Calculated properties

At the r²SCAN level, Ba3SSe2 in P-3m1, trigonal shows a cell volume per atom of 35.5 Å^3/atom. At the DFT-LDA level, L12 AlCu3 shows a cell volume per atom of 11.5 Å^3/atom. At the r2SCAN+rVV10 level, F6NiSn2 in P-3, trigonal shows a harmonic average of the effective mass of holes over crystal directions of 3.220 m₀ and a highest spin moment of any atom of 1.743 μB. At the HISS level, CHfZr3 in Pm-3m, cubic (lattice fixed to that of HfZr3O) shows a theoretical band-gap energy of 0.00 eV. At the r2SCAN+rVV10 level, Ni2Si in Pmmn shows a theoretical band-gap energy of 0.00 eV. Experimentally, Ni2Si (Pnma) has a band gap of 0 eV (metallic, no gap). At the r2SCAN+D3(BJ) level, AsIn2PSe8 in P1, triclinic (remark: without LO-TO splitting) shows a top zone-centre optical mode of 434 1/cm. According to PET-MAD-S 1.6 (machine-learned potential), LaPdSi in P63/mmc, hexagonal (remark: without LO-TO splitting) has a top zone-centre optical mode of 276 1/cm. According to vdW-DF-C09, ZnZr3 in I4/mmm, tetragonal has a cell volume per atom of 19.7 Å^3/atom. According to r²SCAN, B7NP6 in I-4m2, tetragonal has a ΔEf of -0.39 eV/atom. At the r²SCAN level, Mo5Ta2Ti in I4/mmm, tetragonal shows a cell volume per atom of 16.1 Å^3/atom. At the GGA-PBEsol level, Fr2I6KLa in Fm-3m, cubic shows a cell volume per atom of 52.1 Å^3/atom. At the PBEsol+SOC level, BiTeY2 in R-3m, rhombohedral shows a density of states within about 0.2 eV of the Fermi energy of 0.433 states/eV per atom. According to r²SCAN, ScY4Zn6Zr in C2/m, monoclinic has a ρ of 5.777 g/cm3, a mean nearest-neighbour (NN) spacing of 2.952 Å, an a-axis lattice constant of 14.81 Å, a lattice constant b of 4.912 Å, a cell parameter along the c axis of 8.545 Å and an angle β between the conventional lattice vectors a and c of 125.2 deg. According to GGA-PBEsol, NSn4 in Cmmm, orthorhombic has a theoretical band-gap energy of 0.00 eV. At the HSE level, KRbNaInF6 in F-43m shows a lowest zone-center optical phonon frequency (negative if imaginary) of -57.04 1/cm. According to BEEF-vdW, Cu2NiZn3 in P4/mmm, tetragonal has a density of states within about 0.2 eV of the Fermi energy of 0.374 states/eV per atom. According to mBEEF, ordered TaSe0.75S1.25 in P3m1, trigonal (lattice fixed to that of Pd4Se3S5) has a density of states within about 0.4 eV of the Fermi energy of 0.616 states/eV per atom. At the GGA-PBEsol level, FeTi4 in I4/m, tetragonal (P = 3 GPa) shows a density of states within about 0.2 eV of the Fermi energy of 1.268 states/eV per atom. According to GGA-PBEsol, Au2Cs2HfSSe3 in P1, triclinic (remark: doubtful) has a harmonic average of the effective mass of holes over crystal directions of 0.696 m₀. According to GGA-PBEsol, InLaSc in P4/nmm, tetragonal (remark: without LO-TO splitting) has a top zone-centre optical mode of 202 1/cm. According to SCAN+rVV10, NaCl-type molybdenum mononitride has a theoretical band-gap energy of 0.00 eV. Experiment gives it a band gap of 0 eV (B1, a metal, no gap). At the r²SCAN level, BiGe2InSe5 in Cm, monoclinic shows a CBM effective mass of 0.93 m₀. According to DFT-LDA, CoGeSn in F-43m, cubic has a theoretical band-gap energy of 0.00 eV. At the GGA-PBEsol level, AuMg4Tl in I422, tetragonal shows a density of states within about 0.2 eV of the Fermi energy of 0.345 states/eV per atom. According to GGA-PBEsol, In3GaN4 in I-42m (+3% biaxial strain in the (001) plane) has a cell volume per atom of 14.6 Å^3/atom. According to GGA-PBEsol, N3Ta4 in I4/mmm, tetragonal (ε_[001] = +0.8%, uniaxial) has a density of states within about 0.2 eV of the Fermi energy of 0.327 states/eV per atom, a strain energy of 1.420 meV atom⁻¹ and a longitudinal stress in uniaxial tension (+) or compression (−) of 4.760 GPa. At the PET-OMat-S (machine-learned potential) level, TaNb2TiC4 in P3m1 (remark: without LO-TO splitting) shows a top zone-centre optical mode of 616 1/cm. At the r²SCAN level, La2AgF8 in C2/m shows a density of states within about 0.4 eV of the Fermi energy of 0.248 states/eV per atom. At the r²SCAN level, rubidium magnesium chloride in Pm-3m, cubic (biaxially strained by +0.5% in the (110) plane) shows a ρ of 2.842 g/cm3, a mean nearest-neighbour (NN) spacing of 2.712 Å, a shortest Rb–neighbor distance in the first coordination shell of 3.528 Å, a largest Rb–ligand distance in the first coordination shell of 3.557 Å and a lattice strain perpendicular to the (110) planes of -0.321 %. When unstrained RbMgCl3 (6H, P63/mmc) is measured, the density is 2.77 g/cm³ (single crystal). According to r²SCAN, GeIrMoSi in Cmmm, orthorhombic has a cell volume per atom of 13.9 Å^3/atom. According to r²SCAN, NbSbZr in I4/mmm, tetragonal (biaxially strained by +2% in the (100) plane) has a density of states within about 0.2 eV of the Fermi energy of 0.561 states/eV per atom, a strain energy of 6.846 meV atom⁻¹ and a mean in-plane stress σ∥ (positive = tensile) of 2.480 GPa. According to vdW-DF-C09, AgBi2CuIn2 in F222, orthorhombic has a lowest zone-center optical phonon frequency (negative if imaginary) of 43.17 1/cm.